monoclinic hafnium oxide in P2_1/c, substitutional C impurity at the O site neighboring a substitutional C impurity at the O site, charge -1, spin 1/2, on the O site with 4 Hf at a mean 2.20 Å and the O site with 3 Hf at a mean 2.08 Å, about C1 symmetry, nucleus: Hf with 5 O at 2.03 to 2.21 Å and 2 C at 2.14 to 2.17 Å, 2.14 Å from the atom with the most spin by DD-PBE0 on HSE06 geometries (remark: hardly checked against measurements for such a metal; the orbital term is left out, and may be large; the isotropic part lacks core polarization) -> isotropic ¹⁷⁷Hf hyperfine coupling a -7.22 MHz, axial ¹⁷⁷Hf hyperfine coupling b (A∥ = a + 2b) 1.27 MHz